a single Ti adatom on Cu(110) under 1.5% of biaxial tension | transition-state theory on PBEsol with r2SCAN+rVV10's prefactor (remark: not checked against measurements; the adatom is metastable, as it's lower once it enters or rearranges the surface; the prefactor is assumed, and may be tenfold off; only a scale, as the barrier is under 3 kT) | rate per path of exchange with a surface atom (400 °C): 1.3e+11 s⁻¹